DFT results

With LDA, we obtain for an ultrathin sheet of GeI2 an electron affinity of 4.23 eV.
With HSEsol, we obtain for an ultrathin sheet of Sb2Te3 (both in-plane lattice constants changed by -1.5%) an electron affinity of 4.15 eV.
With GGA-PBE, we obtain for a sheet of BiSbS3 (+1.6% biaxial strain in its plane) an electron affinity of 5.13 eV.
Calculations on a sheet of HfTiAs2Br2 (+2% biaxial strain in its plane) with PBE+U (remark: doubtful) yield an electron affinity of 3.73 eV.
Calculations on an ultrathin sheet of ZrSn3S8 (both in-plane lattice constants changed by -1.2%) with LDA yield an electron affinity of 6.13 eV.
Calculations on a sheet of As2Se3 with rSCAN yield an electron affinity of 4.57 eV.
Calculations on an ultrathin sheet of MoSeTe with r²SCAN yield an electron affinity of 3.89 eV.
With GGA-PBEsol, we obtain for an ultrathin sheet of ordered Hf0.5Zr0.5O2 an electron affinity of 3.39 eV.
With HSE, we obtain for an ultrathin sheet of SnSSe (remark: doubtful) an electron affinity of 5.13 eV.
Calculations on an ultrathin sheet of ordered CdS0.5Se0.5 with GGA-PBE (remark: doubtful) yield an electron affinity of 4.54 eV.
Calculations on an ultrathin sheet of ZrSn2S3Se3 (keeping the TiSn2S3Se3 lattice) with LDA (remark: doubtful) yield an electron affinity of 6.03 eV.
With r²SCAN, we obtain for an ultrathin sheet of Bi2Sb2SeS3Te2 an electron affinity of 4.69 eV.
With GGA-PBEsol, we obtain for an ultrathin sheet of ordered AlSe0.75S0.25 an electron affinity of 4.12 eV.
With PBE+D3(BJ), we obtain for an ultrathin sheet of ordered Mg0.5Cd0.5Cl2 an electron affinity of 3.47 eV.
Calculations on an ultrathin sheet of MoO3 (both in-plane lattice constants changed by +0.75%) with GGA-PBEsol yield an electron affinity of 6.74 eV.
Calculations on an ultrathin sheet of NiIBr (both in-plane lattice constants changed by +4%) with PBEsol+U (remark: doubtful) yield an electron affinity of 4.54 eV.
With HSE06@PBE, we obtain for an ultrathin sheet of GeSe (keeping the GeS lattice) an electron affinity of 3.45 eV.
With WC, we obtain for an ultrathin sheet of CdCl2 an electron affinity of 3.57 eV.
With LDA, we obtain for an ultrathin sheet of Hf3Se5Te an electron affinity of 5.18 eV.
With LAK, we obtain for an ultrathin sheet of ordered PbS0.5Se0.5 (keeping the Sn2SSe lattice) (remark: doubtful: the k-points may have missed a band edge, or a crossing of bands) an electron affinity of 3.20 eV.
Calculations on an ultrathin sheet of ordered MoS1.5Se0.5 (both in-plane lattice constants changed by +1%) with GGA-PBEsol (remark: doubtful) yield an electron affinity of 4.39 eV.
With r²SCAN, we obtain for an ultrathin sheet of ordered GaTe0.5Se0.5 (both in-plane lattice constants changed by -0.5%) (remark: doubtful) an electron affinity of 3.95 eV.
With WC, we obtain for a sheet of Ge2SSe an electron affinity of 3.36 eV.
Calculations on an ultrathin sheet of ordered ZrSe1.5S1.5 (both in-plane lattice constants changed by +2%) with r²SCAN (remark: doubtful) yield an electron affinity of 4.64 eV.
Calculations on an ultrathin sheet of SnSb2Se2Te2 (uniaxial strain εxx = +3.2%, x ∥ shortest lattice vector) with RPBE (remark: doubtful) yield an electron affinity of 4.49 eV.
Calculations on an ultrathin sheet of ordered ZrS0.5Se1.5 with r²SCAN yield an electron affinity of 5.17 eV.
Calculations on an ultrathin sheet of InS (in-plane uniaxial ε = -0.75%, ⊥ shortest lattice translation) with GGA-PBE yield an electron affinity of 4.64 eV.
Calculations on an ultrathin sheet of GaP with LAK yield an electron affinity of 3.56 eV.
With HSE, we obtain for an ultrathin sheet of Sn2TiS6 an electron affinity of 5.96 eV.
Calculations on an ultrathin sheet of ordered In0.5Ga0.5S with GGA-PBEsol (remark: doubtful) yield an electron affinity of 4.54 eV.
With LDA, we obtain for a sheet of PbHgSe2 (-0.75% biaxial strain in its plane) (remark: doubtful) an electron affinity of 5.17 eV.
Calculations on a sheet of Hf2SnS6 with LDA yield an electron affinity of 5.73 eV.